First-principles data

Within DFT (r2SCAN), YInS3 (space group #62) is found to have a volume of 21.0 Å³ per atom.